Relaxed structures from a DFT study of B on Si's site next to Pt on Si's site in Si (Fd-3m)

They can include metastable forms and reference structures, such as a clean host or a free molecule. Learned potentials proposed many of the starting structures, and made any amorphous part.

A periodic cell (BPtSi254, charge +1), relaxed in DD-r2SCAN (8.5% exact exchange):
256
Lattice="-10.8755 10.8755 10.8755 10.8755 -10.8755 10.8755 10.8755 10.8755 -10.8755" pbc="T T T"
Si 9.515 9.515 -9.516
Si 8.157 10.874 -8.155
Si 6.802 9.516 -6.791
Si 12.231 9.514 -6.799
Si 10.872 5.438 -5.435
Si 8.163 8.154 -5.428
Si 5.443 10.876 -5.431
Si 9.512 4.078 -4.079
Si 14.958 4.092 -4.065
Si 6.797 6.795 -4.078
Si 12.237 6.802 -4.075
Si 4.079 9.516 -4.078
Si 9.527 9.52 -4.064
Si 6.805 12.236 -4.07
Si 10.872 2.722 -2.719
Si 16.313 2.718 -2.719
Si 8.158 5.438 -2.718
Si 13.588 5.458 -2.698
Si 5.438 8.156 -2.72
Si 10.89 8.154 -2.7
Si 2.72 10.877 -2.719
Si 8.171 10.878 -2.701
Si 5.439 13.603 -2.725
Si 4.078 1.359 -1.36
Si 1.361 4.074 -1.363
Si 6.797 4.079 -1.361
Si 12.237 4.082 -1.354
Si 4.08 6.787 -1.37
Si 9.517 6.802 -1.355
Si 1.361 9.515 -1.36
Si 6.797 9.516 -1.359
Si 4.078 12.241 -1.364
Si 0 -0.001 0.001
Si 5.44 0.003 0
Si 2.719 2.718 0.001
Si 8.163 2.728 -0.002
Si 13.594 2.716 0.001
Si 0.001 5.438 0
Si 5.438 5.436 -0.001
Si 16.311 5.433 0.002
Si 10.89 5.457 -0.002
Si 2.72 8.151 -0.006
Si 8.155 8.159 0.002
Si 0.002 10.875 0.001
Si 5.438 10.878 -0.002
Si 2.718 13.601 -0.006
Si 2.716 19.03 0
Si 4.079 -1.361 1.359
Si 9.515 -1.36 1.359
Si 14.955 -1.36 1.358
Si 1.354 1.365 1.359
Si 6.802 1.366 1.36
Si 12.231 1.357 1.358
Si 17.673 1.357 1.359
Si 4.079 4.079 1.36
Si 9.527 4.092 1.364
Si 14.951 4.075 1.362
Si 1.361 6.796 1.359
Si 6.797 6.798 1.36
Si 12.252 6.826 1.383
Si -1.356 9.518 1.362
Si 4.079 9.515 1.358
Si 9.519 9.515 1.358
Si 1.361 12.239 1.358
Si 6.798 12.234 1.36
Si 4.078 14.954 1.359
Si 1.353 17.668 1.36
Si 10.876 -2.718 2.718
Si 16.315 -2.719 2.722
Si 2.717 0.002 2.719
Si 8.157 0.001 2.718
Si 13.592 0 2.721
Si -0.009 2.728 2.721
Si 5.443 2.725 2.719
Si 10.875 2.719 2.72
Si 16.312 2.716 2.719
Si 2.72 5.437 2.72
Si 13.593 5.435 2.72
Si 8.171 5.455 2.722
Si 0.003 8.157 2.719
Si 5.438 8.154 2.722
Si 10.909 8.207 2.729
Si -2.717 10.876 2.72
Si 2.718 10.877 2.721
Si 8.158 10.874 2.717
Si -0.001 13.594 2.72
Si 5.437 13.594 2.718
Si 2.717 16.313 2.718
Si -0.007 19.026 2.719
Si 14.953 -4.08 4.078
Si 6.798 -1.36 4.076
Si 12.229 -1.36 4.084
Si -1.363 1.362 4.079
Si 4.079 1.363 4.077
Si 9.513 1.36 4.081
Si 14.955 1.357 4.082
Si 1.357 4.081 4.079
Si 6.805 4.087 4.08
Si 12.231 4.078 4.082
Si 17.667 4.082 4.076
Si -1.363 6.802 4.076
Si 4.078 6.792 4.085
Si 9.54 6.823 4.076
Si 1.361 9.515 4.082
Si 6.798 9.516 4.078
Si -1.359 12.238 4.082
Si 4.079 12.24 4.084
Si 1.359 14.957 4.081
Si -1.368 17.664 4.08
Si 5.438 -5.438 5.437
Si 2.718 -2.718 5.435
Si 8.156 -2.72 5.437
Si 13.595 -2.718 5.438
Si 0 0.001 5.439
Si 5.437 0 5.435
Si 10.866 0.002 5.447
Si -2.719 2.722 5.441
Si 2.718 2.719 5.439
Si 8.156 2.722 5.441
Si 13.593 2.719 5.438
Si -0.003 5.438 5.441
Si 5.439 5.431 5.447
Si 10.877 5.446 5.436
Si -2.738 8.154 5.423
Si 2.718 8.151 5.444
Si 8.16 8.158 5.436
Si -0.001 10.876 5.438
Si 5.437 10.875 5.438
Si -2.728 13.592 5.436
Si 2.716 13.603 5.447
Si 6.8 -4.082 6.794
Si 12.237 -4.082 6.793
Si 4.076 -1.358 6.794
Si 9.502 -1.364 6.811
Si 1.356 1.362 6.797
Si 6.792 1.357 6.801
Si 12.232 1.36 6.8
Si -1.359 4.078 6.801
Si 4.073 4.067 6.811
Si 9.516 4.082 6.797
Si 14.949 4.092 6.786
Si -4.083 6.802 6.796
Si 1.358 6.789 6.806
Si 6.799 6.797 6.798
Si 12.237 6.823 6.773
Si -1.374 9.52 6.786
Si 4.078 9.515 6.798
Si 9.543 9.513 6.77
Si -4.105 12.232 6.773
Si 1.359 12.237 6.8
Si 6.801 12.233 6.793
Si 13.594 -5.455 8.14
Si 13.591 5.455 8.142
Si -2.737 10.878 8.142
Si 8.173 10.876 8.14
Si 8.157 -5.439 8.156
Si 5.435 -2.717 8.152
Si 10.876 -2.72 8.157
Si 2.718 0.001 8.154
Si 8.136 0.006 8.177
Si 0.002 2.717 8.165
Si 5.44 2.704 8.176
Si 10.872 2.722 8.157
Si -2.72 5.438 8.155
Si 2.716 5.423 8.174
Si 8.156 5.436 8.157
Si -5.44 8.159 8.158
Si -0.01 8.154 8.15
Si 5.438 8.156 8.156
Si 10.877 8.158 8.153
Si -8.155 10.874 8.155
Si 2.717 10.874 8.156
Si -5.439 13.592 8.153
Si 6.8 -6.801 9.513
Si 9.519 -4.082 9.513
Si 4.095 -4.05 9.545
Si 6.768 -1.376 9.545
Si 1.377 -1.336 9.545
Si 4.055 1.342 9.545
Si -1.335 1.357 9.542
Si 9.512 1.357 9.521
Si -4.077 4.079 9.516
Si 1.362 4.054 9.542
Si 6.792 4.077 9.521
Si 12.233 4.087 9.508
Si -6.798 6.798 9.516
Si -1.36 6.795 9.516
Si 4.077 6.797 9.517
Si 9.515 6.797 9.514
Si -9.516 9.516 9.515
Si -4.079 9.516 9.516
Si 1.353 9.516 9.511
Si 6.807 9.514 9.506
Si -1.368 12.236 9.508
Si 4.079 12.233 9.515
Si 8.156 -8.158 10.875
Si 2.77 -2.651 10.943
Si 8.161 -2.717 10.878
Si 5.37 -0.052 10.943
Si 0.034 0.01 10.926
Si -2.715 2.717 10.877
Si 2.708 2.685 10.926
Si 8.137 2.704 10.873
Si -5.437 5.436 10.875
Si 0.002 5.434 10.877
Si 5.435 5.439 10.878
Si 10.866 5.431 10.874
Si -2.718 8.156 10.875
Si 2.716 8.156 10.873
Si 8.157 8.156 10.875
Si -0.007 10.876 10.87
Si 5.443 10.874 10.87
Si 9.502 -6.784 12.231
Si 6.768 -4.05 12.218
Si -1.333 4.051 12.232
Si 4.079 4.075 12.234
Si 9.502 4.067 12.24
Si -4.068 6.787 12.233
Si 1.36 6.796 12.235
Si 6.796 6.797 12.236
Si 1.498 1.221 12.349
Si 6.768 1.342 12.259
Pt 3.874 -1.156 12.439
Si 5.37 -2.651 13.543
Si 8.136 -5.418 13.601
Si 0.038 2.68 13.594
Si 5.387 2.685 13.605
Si -2.702 5.42 13.595
Si 2.72 5.436 13.593
Si 8.139 5.423 13.597
Si -5.432 8.151 13.593
B 2.62 0.098 13.693
Si 1.498 -1.246 14.815
Si 3.964 1.221 14.815
Si 4.054 -4.05 14.937
Si 6.768 -1.336 14.937
Si -1.348 1.353 14.948
Si 1.365 4.067 14.948
Si -4.075 4.074 14.952
Si 6.771 4.054 14.952
Si -6.797 6.796 14.952
Si -1.356 6.793 14.952
Si 5.44 -5.419 16.298
Si 2.708 -2.668 16.279
Si 0.038 0 16.275
Si 5.387 0.01 16.279
Si -2.715 2.716 16.311
Si 2.719 2.68 16.275
Si 0.002 5.433 16.311
Si 5.436 5.434 16.311
Si 4.081 4.051 17.646
Si 4.079 -1.361 17.669
Si 1.365 1.353 17.661
Si -1.356 4.074 17.669
Si 0.002 2.716 19.028
Si -1.356 1.357 20.388

A periodic cell (BPtSi254, net moment 1 μB), relaxed in DD-r2SCAN (8.5% exact exchange):
256
Lattice="-10.8755 10.8755 10.8755 10.8755 -10.8755 10.8755 10.8755 10.8755 -10.8755" pbc="T T T"
Si 9.527 9.517 -9.515
Si 8.164 10.876 -8.156
Si 10.925 8.216 -8.142
Si 9.548 6.829 -6.804
Si 6.801 9.516 -6.798
Si 5.439 5.427 -5.425
Si 10.878 5.448 -5.441
Si 8.163 8.158 -5.439
Si 5.438 10.873 -5.439
Si 4.076 4.061 -4.058
Si 9.517 4.083 -4.08
Si 14.951 4.098 -4.096
Si 6.801 6.796 -4.078
Si 12.241 6.829 -4.11
Si 4.078 9.514 -4.078
Si 9.534 9.519 -4.097
Si 6.798 12.233 -4.081
Si 4.08 14.963 -4.068
Si 5.434 2.691 -2.688
Si 10.87 2.72 -2.718
Si 16.314 2.732 -2.729
Si 2.714 5.419 -2.698
Si 8.154 5.433 -2.717
Si 13.59 5.458 -2.738
Si 5.438 8.154 -2.719
Si 10.876 8.158 -2.726
Si 8.166 10.874 -2.729
Si 5.437 13.591 -2.72
Si 2.719 16.33 -2.702
Si 9.508 1.356 -1.354
Si 14.954 1.367 -1.366
Si 6.791 4.073 -1.353
Si 12.233 4.088 -1.37
Si 4.078 6.794 -1.358
Si 9.516 6.796 -1.363
Si 6.802 9.515 -1.365
Si 4.077 12.234 -1.359
Si 6.802 14.946 -1.364
Si 1.362 14.961 -1.354
Si 4.062 1.321 -1.311
Si 1.366 4.046 -1.327
Si 10.875 0 0.002
Si 16.315 0.004 -0.002
Si 8.125 2.691 0.003
Si 13.593 2.725 -0.007
Si 0.001 5.43 0.002
Si 5.432 5.434 0.005
Si 10.862 5.427 -0.001
Si 2.715 8.155 -0.002
Si 8.157 8.154 -0.001
Si 13.59 8.154 -0.002
Si 5.44 10.874 -0.002
Si 2.718 13.594 0.002
Si 8.157 13.591 0
Si 0.027 16.344 0.003
Si 5.443 16.305 -0.006
Si 0.049 0.014 0.06
Si 2.704 2.669 0.06
Si 9.514 -1.36 1.359
Si 14.955 -1.36 1.359
Si 6.748 1.321 1.376
Si 12.235 1.363 1.358
Si 17.677 1.358 1.36
Si -1.341 4.06 1.363
Si 4.077 4.067 1.36
Si 9.495 4.061 1.362
Si 14.954 4.079 1.358
Si 1.36 6.793 1.36
Si 6.796 6.794 1.36
Si 12.227 6.791 1.358
Si 4.078 9.515 1.359
Si 9.515 9.514 1.359
Si 1.355 12.235 1.358
Si 6.796 12.234 1.361
Si -1.343 14.974 1.362
Si 4.078 14.956 1.359
Si 1.397 17.721 1.376
Si 1.483 1.235 1.506
Pt 3.842 -1.123 1.596
Si 10.875 -2.718 2.719
Si 16.315 -2.722 2.723
Si 8.152 -0.001 2.718
Si 13.593 0.001 2.72
Si 0.028 2.69 2.717
Si 5.377 2.669 2.733
Si 10.872 2.718 2.72
Si 16.314 2.717 2.717
Si -2.709 5.427 2.718
Si 2.718 5.43 2.72
Si 8.136 5.419 2.723
Si 13.592 5.437 2.718
Si 10.868 8.149 2.72
Si 0.001 8.156 2.717
Si 5.44 8.155 2.723
Si -2.719 10.877 2.718
Si 2.717 10.876 2.72
Si 8.157 10.874 2.721
Si 0 13.597 2.72
Si 5.436 13.594 2.719
Si -2.7 16.333 2.723
Si 2.719 16.318 2.718
B 2.599 0.12 2.839
Si 4.062 -4.03 4.04
Si 6.748 -1.343 4.04
Si 1.483 -1.213 3.955
Si 3.931 1.236 3.955
Si 9.508 -4.073 4.075
Si 14.954 -4.085 4.086
Si 12.235 -1.361 4.082
Si -1.352 1.361 4.081
Si 9.512 1.359 4.079
Si 14.954 1.363 4.082
Si 6.765 4.046 4.072
Si -4.077 4.076 4.077
Si 1.357 4.07 4.081
Si 12.233 4.08 4.081
Si -1.357 6.796 4.077
Si 4.077 6.793 4.077
Si 9.506 6.786 4.08
Si -4.079 9.517 4.077
Si 1.356 9.515 4.082
Si 6.803 9.515 4.086
Si 12.231 9.514 4.078
Si -1.362 12.237 4.081
Si 4.08 12.235 4.082
Si -4.068 14.963 4.08
Si 1.359 14.957 4.079
Si 5.434 -5.407 5.411
Si 10.87 -5.437 5.439
Si 2.704 -2.659 5.388
Si 8.125 -2.716 5.411
Si 13.593 -2.726 5.445
Si 0.028 -0.002 5.409
Si 5.377 0.014 5.388
Si 10.872 0.001 5.437
Si -2.719 2.717 5.436
Si 2.72 2.69 5.409
Si 8.146 2.716 5.435
Si 13.593 2.725 5.444
Si 0.001 5.437 5.436
Si 5.436 5.43 5.436
Si 10.873 5.439 5.443
Si -2.718 8.156 5.435
Si 2.721 8.156 5.437
Si -5.44 10.875 5.438
Si -0.006 10.877 5.444
Si 5.444 10.877 5.445
Si -2.72 13.596 5.443
Si 2.717 13.597 5.437
Si 8.166 8.155 5.451
Si 9.517 -6.799 6.802
Si 6.791 -4.072 6.792
Si 12.233 -4.089 6.807
Si 4.077 -1.359 6.786
Si 9.495 -1.357 6.78
Si 1.357 1.361 6.789
Si 6.765 1.353 6.765
Si 12.233 1.362 6.799
Si -1.358 4.076 6.795
Si 4.074 4.06 6.779
Si 9.511 4.076 6.796
Si -4.074 6.792 6.79
Si 1.361 6.796 6.795
Si 6.798 6.793 6.797
Si 12.237 6.802 6.805
Si -6.798 9.516 6.799
Si -1.37 9.514 6.807
Si 4.079 9.516 6.798
Si 9.533 9.518 6.817
Si -4.084 12.232 6.805
Si 1.357 12.237 6.799
Si 6.808 12.236 6.807
Si 10.862 -2.721 8.147
Si 2.718 0 8.149
Si 8.136 0.004 8.138
Si 5.436 2.717 8.149
Si 2.72 5.427 8.146
Si -5.432 8.151 8.148
Si 10.878 -8.16 8.167
Si 8.154 -5.436 8.152
Si 5.432 -2.714 8.153
Si 13.592 -0.001 8.156
Si 0.001 2.717 8.156
Si 10.873 2.724 8.158
Si -2.717 5.435 8.154
Si 8.161 5.44 8.159
Si 0.003 8.156 8.155
Si 5.44 8.156 8.156
Si 10.902 8.16 8.188
Si -8.156 10.875 8.161
Si -2.736 10.875 8.173
Si 2.72 10.877 8.156
Si 8.175 10.88 8.177
Si 9.548 -9.523 9.548
Si 6.801 -6.798 9.515
Si 4.078 -4.077 9.513
Si 9.516 -4.082 9.515
Si 1.36 -1.359 9.512
Si 6.796 -1.359 9.513
Si 12.227 -1.361 9.51
Si -1.357 1.357 9.515
Si 4.077 1.358 9.512
Si 9.506 1.361 9.505
Si 1.361 4.076 9.515
Si 6.798 4.078 9.512
Si -6.78 6.819 9.538
Si -1.353 6.792 9.511
Si 4.079 6.791 9.51
Si 9.521 6.803 9.522
Si -4.101 9.498 9.538
Si 1.36 9.517 9.516
Si 6.8 9.516 9.517
Si -9.478 9.532 9.565
Si 8.163 -8.158 10.877
Si 5.438 -5.438 10.873
Si 8.157 -2.72 10.873
Si 0.001 -0.002 10.875
Si 5.44 0.004 10.874
Si 10.868 0.001 10.869
Si 2.721 2.717 10.875
Si 8.166 2.732 10.874
Si 0.003 5.436 10.876
Si 5.44 5.437 10.875
Si -2.711 8.151 10.87
Si 2.72 8.154 10.873
Si 8.16 8.162 10.881
Si -8.043 8.234 10.953
Si -5.515 10.761 10.952
Si 6.802 -4.084 12.234
Si 4.078 -1.36 12.234
Si 9.515 -1.36 12.233
Si 1.356 1.363 12.234
Si 6.803 1.367 12.234
Si -1.37 4.088 12.233
Si 4.079 4.079 12.235
Si -4.101 6.819 12.217
Si 1.36 6.797 12.236
Si 6.8 6.798 12.235
Si -5.515 8.234 13.48
Si 5.44 -2.721 13.593
Si 2.717 0.001 13.595
Si -0.006 2.725 13.596
Si 5.444 2.726 13.596
Si 2.72 5.437 13.596
Si -2.736 5.454 13.594
Si 4.077 -4.078 14.953
Si -1.362 1.362 14.956
Si 4.08 1.363 14.954
Si -4.084 4.086 14.951
Si 1.357 4.08 14.956
Si 5.437 -5.439 16.31
Si 2.718 -2.718 16.314
Si 0 0.001 16.317
Si -2.72 2.724 16.315
Si 2.717 2.718 16.317
Si 1.359 1.359 17.677

A periodic cell (BPtSi254, charge -1), relaxed in DD-r2SCAN (8.5% exact exchange):
256
Lattice="-10.8755 10.8755 10.8755 10.8755 -10.8755 10.8755 10.8755 10.8755 -10.8755" pbc="T T T"
Si 8.157 10.874 -8.154
Si 6.805 9.514 -6.788
Si 12.23 9.513 -6.796
Si 10.874 5.44 -5.43
Si 8.17 8.156 -5.421
Si 5.446 10.878 -5.43
Si 14.953 4.084 -4.073
Si 6.798 6.791 -4.079
Si 12.238 6.802 -4.067
Si 4.08 9.516 -4.078
Si 9.539 9.516 -4.051
Si 6.81 12.236 -4.067
Si 10.874 2.726 -2.717
Si 2.721 5.435 -2.722
Si 8.164 5.442 -2.715
Si 13.601 5.45 -2.707
Si 5.442 8.156 -2.718
Si 10.914 8.166 -2.675
Si 2.72 10.878 -2.72
Si 8.18 10.882 -2.695
Si 5.438 13.611 -2.732
Si 14.95 1.359 -1.358
Si 1.362 4.077 -1.359
Si 6.798 4.077 -1.365
Si 12.238 4.09 -1.354
Si 17.679 4.065 -1.367
Si 4.079 6.797 -1.36
Si 9.526 6.805 -1.352
Si 1.36 9.519 -1.358
Si 6.803 9.516 -1.357
Si 4.08 12.244 -1.367
Si 5.44 0.005 -0.003
Si 16.311 -0.002 0.002
Si 2.723 2.716 -0.002
Si 8.17 2.736 -0.001
Si 13.594 2.722 0.002
Si 19.035 2.713 0.001
Si 0.006 5.435 0.001
Si 5.442 5.438 -0.001
Si 10.914 5.481 0.01
Si 2.72 8.158 0.001
Si 8.166 8.165 0.008
Si -0.004 10.875 0.002
Si 5.441 10.88 -0.003
Si 2.716 13.602 -0.008
Si 2.714 19.029 -0.003
Si 4.076 -1.358 1.357
Si 14.952 -1.362 1.361
Si 1.358 1.36 1.358
Si 6.805 1.369 1.357
Si 12.23 1.361 1.357
Si 17.671 1.359 1.363
Si 4.08 4.078 1.359
Si 9.539 4.105 1.36
Si 14.956 4.085 1.357
Si 1.36 6.798 1.363
Si 6.803 6.799 1.359
Si 12.294 6.866 1.369
Si 4.08 9.517 1.361
Si 9.536 9.519 1.362
Si 1.358 12.239 1.357
Si 6.805 12.232 1.36
Si 4.078 14.954 1.357
Si 1.35 17.665 1.357
Si -1.36 20.389 1.359
Si 5.436 -2.717 2.717
Si 16.316 -2.722 2.724
Si 2.717 0.001 2.72
Si 8.157 0.002 2.718
Si 13.593 0.001 2.72
Si -0.002 2.721 2.72
Si 5.446 2.726 2.721
Si 10.876 2.725 2.72
Si 16.311 2.722 2.719
Si 2.72 5.437 2.721
Si 13.597 5.45 2.716
Si 8.18 5.462 2.725
Si -0.004 8.159 2.719
Si 5.441 8.153 2.724
Si 10.943 8.229 2.739
Si 2.717 10.877 2.72
Si 8.17 10.878 2.722
Si -0.007 13.593 2.72
Si 5.439 13.592 2.715
Si 2.716 16.312 2.718
Si -0.008 19.024 2.721
Si 4.075 -4.077 4.078
Si 9.517 -4.077 4.076
Si 6.795 -1.356 4.078
Si 12.233 -1.361 4.079
Si -1.361 1.361 4.082
Si 4.08 1.363 4.08
Si 9.514 1.363 4.08
Si 14.956 1.361 4.082
Si 1.357 4.079 4.082
Si 6.81 4.089 4.08
Si 12.237 4.087 4.076
Si -1.371 6.802 4.075
Si 4.08 6.789 4.088
Si 9.557 6.838 4.067
Si 1.358 9.514 4.083
Si 6.805 9.516 4.076
Si -1.368 12.232 4.076
Si 4.079 12.236 4.08
Si 1.356 14.955 4.08
Si 6.796 14.952 4.076
Si -1.371 17.659 4.08
Si 10.876 -5.435 5.437
Si 2.719 -2.717 5.441
Si 8.159 -2.718 5.432
Si 13.598 -2.721 5.435
Si 0.001 0.001 5.444
Si 5.435 0 5.441
Si 10.873 0.001 5.44
Si -2.721 2.726 5.439
Si 2.717 2.717 5.444
Si 8.154 2.72 5.445
Si 13.593 2.725 5.436
Si -0.008 5.44 5.439
Si 10.879 5.451 5.433
Si 2.716 8.148 5.445
Si -2.762 8.166 5.398
Si 8.167 8.159 5.437
Si -0.007 10.877 5.436
Si 5.439 10.871 5.435
Si -2.733 13.59 5.433
Si 2.717 13.597 5.44
Si 8.153 13.593 5.437
Si 5.436 16.31 5.432
Si 5.438 5.424 5.455
Si 6.804 -4.085 6.785
Si 12.237 -4.078 6.796
Si 4.08 -1.362 6.804
Si 9.511 -1.36 6.802
Si 1.362 1.356 6.806
Si 6.792 1.356 6.809
Si 12.233 1.363 6.799
Si -1.357 4.075 6.804
Si 4.078 4.055 6.824
Si 9.519 4.085 6.794
Si 14.953 4.105 6.774
Si -4.086 6.805 6.787
Si 1.357 6.784 6.809
Si 6.802 6.796 6.796
Si 12.246 6.838 6.755
Si -1.387 9.516 6.774
Si 4.078 9.513 6.798
Si 9.524 9.526 6.788
Si -4.119 12.223 6.755
Si 1.356 12.237 6.799
Si 6.796 12.232 6.796
Si -1.367 14.951 6.794
Si 5.451 -2.733 8.145
Si -2.723 5.442 8.149
Si 13.588 5.462 8.133
Si -5.446 8.165 8.147
Si -0.017 8.156 8.143
Si 10.876 8.159 8.146
Si -2.744 10.882 8.133
Si -5.44 13.594 8.146
Si 10.876 -8.158 8.159
Si 8.161 -5.442 8.152
Si 10.881 -2.718 8.154
Si 2.721 -0.003 8.169
Si 8.145 -0.007 8.168
Si 0.004 2.715 8.17
Si 5.428 2.679 8.2
Si 10.868 2.72 8.159
Si 2.712 5.414 8.181
Si 8.152 5.43 8.161
Si 5.438 8.152 8.157
Si 2.716 10.874 8.156
Si 8.158 10.873 8.154
Si 5.436 13.588 8.154
Si 9.517 -9.519 9.517
Si 4.098 -4.064 9.531
Si 9.529 -4.086 9.509
Si 6.784 -1.379 9.53
Si 9.505 1.356 9.521
Si -4.073 4.077 9.515
Si 6.789 4.068 9.524
Si 12.233 4.09 9.503
Si -6.798 6.799 9.51
Si -1.359 6.791 9.515
Si 4.078 6.791 9.518
Si 9.517 6.796 9.51
Si -4.081 9.516 9.51
Si 1.35 9.514 9.508
Si 6.797 9.515 9.516
Si -6.798 12.232 9.508
Si -1.371 12.236 9.503
Si 1.418 -1.35 9.586
Si -1.319 1.348 9.557
Si 4.069 1.299 9.586
Si 1.37 4.037 9.557
Si 5.452 -5.45 10.862
Si 8.169 -2.733 10.861
Si 0.067 0.02 10.949
Si -2.709 2.719 10.878
Si 2.698 2.65 10.949
Si 8.113 2.68 10.885
Si -5.438 5.438 10.871
Si 0 5.427 10.878
Si 5.429 5.428 10.884
Si 10.858 5.424 10.875
Si -2.72 8.156 10.871
Si 2.714 8.153 10.873
Si 8.156 8.152 10.875
Si -10.873 10.871 10.873
Si -0.008 10.878 10.867
Si 2.894 -2.632 10.964
Si 5.351 -0.177 10.963
Si 9.511 -6.793 12.235
Si 6.785 -4.066 12.215
Si 9.509 -1.362 12.233
Si 6.728 1.3 12.244
Si -1.352 4.07 12.245
Si 4.075 4.057 12.237
Si 9.489 4.055 12.235
Si -4.079 6.797 12.234
Si 1.362 6.789 12.235
Si 6.795 6.791 12.235
Si -1.36 9.516 12.232
Si 1.475 1.243 12.423
Pt 3.818 -1.099 12.497
Si 5.352 -2.633 13.417
Si 8.146 -5.427 13.588
Si 8.145 -0.003 13.592
Si 0.017 2.701 13.589
Si 5.364 2.65 13.614
Si -2.717 5.436 13.592
Si 2.716 5.423 13.597
Si 8.132 5.414 13.601
Si 0.002 8.155 13.59
B 2.594 0.123 13.716
Si 1.476 -1.171 14.836
Si 3.889 1.241 14.835
Si 4.069 -4.009 14.894
Si 6.728 -1.351 14.894
Si 6.756 4.037 14.942
Si 6.792 -6.786 14.95
Si -1.353 1.369 14.963
Si 1.35 4.071 14.963
Si 4.078 6.789 14.951
Si 2.699 -2.646 16.244
Si 5.364 0.019 16.244
Si 5.428 -5.394 16.274
Si 0.018 -0.005 16.295
Si 2.723 2.7 16.294
Si 5.435 5.427 16.313
Si 4.075 -1.357 17.651
Si 1.35 1.368 17.666
Si -1.358 4.077 17.671
Si 4.068 4.069 17.663
Si 2.716 0.002 19.017
Si 1.362 -1.359 20.383
